Crystal & System & Method & Remark & Transition-state energy (relative to the separated reactants) [eV] & Activation barrier (from the adsorbed state) [eV] & Shift of the transition-state energy by the inhibitor (inhibited less uninhibited surface, each at its best site) [eV] & Reaction energy (from the separated reactants to the adsorbed products) [eV] & Reaction energy (from the separated reactants to the separated products) [eV] \\
\hline
a-Si$_3$N$_4$ surface bearing 4.3 NH$_2$ groups and 4.3 NH groups per nm² & reaction N-H* + HfCp(NMe2)3 → N-Hf(C5H5)(NMe2)2* + HNMe2 (HfCp(NMe2)3 = (cyclopentadienyl)tris(dimethylamido)hafnium) at a full inhibitor layer of hexafluoroacetylacetone (enol) (bound by Hhfac + NH2* → C5HO2F6* + NH3; 1.7 per nm²), less one molecule per cell,, in-plane cell area 1.16 nm² & optB88-vdW//r2SCAN+rVV10 & not checked against measurements; its edge-sharing tetrahedra may be unusually reactive; one patch of a glass that a learned potential made; the slab has a lower form & -0.65 & 0.74 & -0.04 & -1.23 & -0.82 \\